First-principles data

Formula & Space group & Method & Result \\
\hline
FeNi12Ga3 & P4/mmm & r²SCAN & net magnetic moment μ 0.51 μB per atom \\
La-Ni-Ga compound La3NiGa5 & P-62m, No. 189 & r²SCAN & imaginary part of the dielectric constant due to interband transitions at 3 eV 16; imaginary part of the dielectric constant due to interband transitions at 5 eV 7.0 \\
YTa2Al4 & I4/mmm & r²SCAN & atomic volume 18.3 Å3/atom \\
Sr-Ag-Zn-Al compound Sr2Ag4Zn3Al & P-4m2, No. 115 & r²SCAN & imaginary part of the dielectric constant due to interband transitions at 0.5 eV 96; imaginary part of the dielectric constant due to interband transitions at 0.75 eV 63; imaginary part of the dielectric constant due to interband transitions at 1 eV 42; imaginary part of the dielectric constant due to interband transitions at 1.25 eV 30; imaginary part of the dielectric constant due to interband transitions at 1.5 eV 23; imaginary part of the dielectric constant due to interband transitions at 2 eV 10 \\
K3Ag(SCN)4 & P21/c & r²SCAN & density-of-states mass of conduction electrons 1.3 mₑ; conduction-band effective DOS at room temperature 3.6e+19 cm^-3; energy separation between the two lowest conduction bands 0.01 eV; hole effective mass mh* 19 mₑ; mdh* 10 mₑ; valence band effective density of states Nv at room temperature 8.3e+20 cm^-3 \\
ordered Rb0.5K0.5I & R-3m, No. 166 & r2SCAN shifted to the HSE06 gap+SOC & static refractive index n(0) 1.71; electronic contribution to the dielectric constant 2.93; n at 589 nm 1.75; optical anisotropy Δn in the long-wavelength limit 0.001; Δn at 589 nm 0.001; Abbe's number 26 \\
Y-Ru-Ga compound Y3RuGa3 & C2/m, No. 12 & r²SCAN & Y 4d contribution to N(EF) in states per eV per Y atom 0.77; Ru 4d contribution to N(EF) in states per eV per Ru atom 0.76; Ga 4s contribution to N(EF) in states per eV per Ga atom 0.023; Ga 4p contribution to N(EF) in states per eV per Ga atom 0.41 \\
Hf-Pd-Zn compound HfPd2Zn & P4/mmm, No. 123 & r²SCAN & hafnium 5d occupation number per atom 2.9; Hf 5d-band center vs. EF (occupied states) -3.22 eV; palladium 4d occupation number per atom 9.3; Pd 4d-band center vs. EF (occupied states) -3.88 eV; zinc 3d occupation number per atom 10; Zn 3d-band center vs. EF (occupied states) -7.63 eV \\
MgZrN2 & R-3m & r²SCAN & electric field gradient (EFG) Vzz at magnesium nuclei 0.00 ×10²¹ V/m²; electric field gradient (EFG) Vzz at zirconium nuclei 2.07 ×10²¹ V/m²; ηQ(Zr) 0.00; abs(CQ) for Zr 8.79 MHz; highest NQR transition frequency for Zr 2.64 MHz; electric field gradient (EFG) Vzz at nitrogen nuclei 0.172 ×10²¹ V/m² \\
KAgOsBr6 (potassium silver osmium bromide) & P312, No. 149 & r2SCAN+rVV10 & hull distance 65 meV/atom; atomisation energy per atom 3.01 eV/atom; theoretical density 4.77 g/cc; formation energy E_f calculated with spin–orbit coupling (SOC) -0.621 eV/atom \\
Rb2Al2O(PO4)2 & P-1 & r2SCAN+SOC & energy separation of the spin-split valence bands 0.00 meV; linear-in-k valence-band spin-splitting parameter 0.00 eV Å; spin splitting of the conduction band 0.00 meV; SOC-induced spin-splitting parameter α (conduction band) 0.00 eV Å \\
ordered CaGa0.5Al0.5 & P4/mmm, No. 123 & r²SCAN & gallium 4s occupation number per atom 1.6; Ga 4s-band center vs. EF (occupied states) -5.88 eV; gallium 4p occupation number per atom 2.7; Ga 4p-band center vs. EF (occupied states) -1.49 eV; aluminum 3p occupation number per atom 2.7; Al 3p-band center vs. EF (occupied states) -1.52 eV \\
Engel's salt (KMgH9C2O10) & - & r2SCAN shifted to the HSE06 gap & direct absorption onset at α = 1 μm⁻¹ 7.85 eV; computed blueshift of the absorption onset from the bandgap 0.82 eV; direct absorption onset at α = 10 μm⁻¹ 8.61 eV; direct optical absorption coefficient α at λ = 589 nm 0.00 per μm; ideal solar cell efficiency η (thickness L = 0.5 μm, direct absorption) 0.0 % \\
CaAuScSe3 & P21/m & r²SCAN & average net Bader charge per Ca atom 1.51 e; average net Bader charge per Au atom -0.20 e; average net Bader charge per Sc atom 1.80 e; average net Bader charge per Se atom -1.04 e \\
Y3SeBr7 & P3m1, No. 156 & r2SCAN+rVV10 & average net Bader charge per Y atom 2.05 e; average net Bader charge per Se atom -1.20 e; average net Bader charge per Br atom -0.71 e \\
La3Ni2Ga4 & C2/m & r²SCAN & shear modulus 33.3 GPa; Young's modulus E 86.3 GPa; Poisson ratio 0.29; theoretical density 6.95 g/cc; bulk modulus −V(∂P/∂V) 66.6 GPa; universal anisotropy 0.42 \\